Formula; System; Theory; Remark; Excess normal force per unit width per face along the 5.24 Å cell edge (positive in tension) [N/m]; Half the slab's total excess 2D stress perpendicular to the 5.24 Å lattice vector (tensile positive) [N/m]; per-face excess shear stress magnitude along the 5.24 Å cell vector [N/m]
slab model of the antipolar orthorhombic Pbca Hf0.5Zr0.5O2 (001) surface (free-standing, 2 cation layers); 10.0 x 5.2 x 5.1 Å reference cell for hkl, interleaved Hf and Zr planes, uncovered surfaces; r²SCAN+rVV10; "not checked against measurements; the film left that phase as it relaxed, and what it became depends on the search"; 0.32; 1.27; 0.00